DFT results

Within MS1, Hf₂NbSb in P4/mmm is found to have a formation energy from the elements of -0.39 eV atom⁻¹.
Rh₂GaGe in Fm-3m was studied in HSE06, where its formation energy from the elements equals -0.65 eV atom⁻¹.
RuAu in P4/nmm was studied in r²SCAN, where its formation energy from the elements equals 0.18 eV atom⁻¹.
Within PBEsol, Fe₂CoMn₂Ni in P4mm (remark: doubtful) is found to have a formation energy from the elements of 0.00 eV atom⁻¹.
Within PBEsol, Ru2CdAl3 in Cmmm is found to have a formation energy from the elements of -0.39 eV atom⁻¹.
V2CuAl in P4/mmm was studied in HSE06, where its formation energy from the elements equals -0.16 eV atom⁻¹.
Within rVV10, HfTi₂S₆ in R-3 is found to have a formation energy from the elements of -1.52 eV atom⁻¹.
Within HSE06, LaYPt₂ in Amm2 (remark: doubtful: it includes the strain energy of another functional's geometry) is found to have a formation energy from the elements of -1.33 eV atom⁻¹.
MnFeInGa in Pmmm was studied in HSE06, where its formation energy from the elements equals -0.01 eV atom⁻¹.
NaCdClBr₂ in P2₁/m was studied in PBEsol, where its formation energy from the elements equals -1.31 eV atom⁻¹.
RbMg₄Sb₃ in P4/mmm was studied in MS2, where its formation energy from the elements equals -0.48 eV atom⁻¹.
Zr₃Pt₃GeSi₂ in Imm2 was studied in HSE06, where its formation energy from the elements equals -1.22 eV atom⁻¹.
ZrGeO4 in I41md was studied in r²SCAN, where its formation energy from the elements equals -2.65 eV atom⁻¹.
Within revTPSS, TiTa₂Sb in Ama2 (remark: doubtful: it includes the strain energy of another functional's geometry) is found to have a formation energy from the elements of -0.27 eV atom⁻¹.
CrFeCoSi in F-43m was studied in PET-OMat-S (machine-learned potential), where its formation energy from the elements equals -0.29 eV atom⁻¹.
Within BEEF-vdW, Ga4AlP4As in Imm2 is found to have a formation energy from the elements of -0.45 eV atom⁻¹.
Within SOGGA, MgCrO₂ in P4/mmm (remark: not the ground state) is found to have a formation energy from the elements of -1.90 eV atom⁻¹.
HfTa2Mo3C6 in P4/mmm was studied in r2SCAN+D3(BJ)-ATM, where its formation energy from the elements equals -0.38 eV atom⁻¹.
Within r²SCAN, Pd₃Ag₂AuO₆ in P2/m is found to have a formation energy from the elements of -0.39 eV atom⁻¹.
Li2AgPSeS3 in Cm was studied in SevenNet-0 (machine-learned potential), where its formation energy from the elements equals -0.65 eV atom⁻¹.
Within PET-OMat-S (machine-learned potential), LaPtNiGa in R3m is found to have a formation energy from the elements of -0.77 eV atom⁻¹.
Within HSE06, SrFeN in P4/nmm (remark: doubtful: it includes the strain energy of another functional's geometry) is found to have a formation energy from the elements of -0.27 eV atom⁻¹.
Within SevenNet-l3i5 (machine-learned potential), CaRhNiGe₂ in I-4m2 is found to have a formation energy from the elements of -0.68 eV atom⁻¹.
Within r2SCAN+rVV10, AgCuCdGeSe₂S₂ in C2 is found to have a formation energy from the elements of -0.44 eV atom⁻¹.
KTlS₃ in Cmc2₁ was studied in BEEF-vdW, where its formation energy from the elements equals -0.61 eV atom⁻¹.
Within HSE06, Pb₄GeSn₃ in P-43m is found to have a formation energy from the elements of 0.20 eV atom⁻¹.
Y₂ScAu₃O₆ in C2/m was studied in MACE-MPA-0 (machine-learned potential), where its formation energy from the elements equals -2.33 eV atom⁻¹.
Ti₃WAl₂ in P-3m1 was studied in r²SCAN, where its formation energy from the elements equals -0.39 eV atom⁻¹.
Lu₂SnN in R-3m was studied in r²SCAN, where its formation energy from the elements equals -1.30 eV atom⁻¹.
TiGe in P2₁3 was studied in LDA, where its formation energy from the elements equals -0.54 eV atom⁻¹.
YPdAu4 in R3m was studied in SCAN (remark: doubtful: it includes the strain energy of another functional's geometry), where its formation energy from the elements equals -0.65 eV atom⁻¹.
Within PET-MAD-S 1.6 (machine-learned potential), Ga₄Al₃N₅P₂ in Cm is found to have a formation energy from the elements of -0.70 eV atom⁻¹.